| formula | case | method | remark | Rh-O distance in the transition state (breaking bond) [Å] | O-H distance in the transition state (forming bond) [Å] | magnitude of the transition state's imaginary frequency (rigid slab) [cm-1] | net Bader charge on the adsorbate in the transition state [e] | zero-point correction to the forward barrier [eV] |
|---|---|---|---|---|---|---|---|---|
| the reaction Rh(acac)(cod)* + H* → Rh(cod)* + Hacac* on Rh(111) precovered with 10.2 H per nm² | 1.57 nm² cell, Hacac: acetylacetone (enol), acac: acetylacetonate, cod: 1,5-cyclooctadiene | rev-vdW-DF2 | the barrier may be too low, as DFT didn't follow the whole path; DFT didn't follow the whole path | 2.18 | 1.27 | 1080 | 0.07 | -0.09 |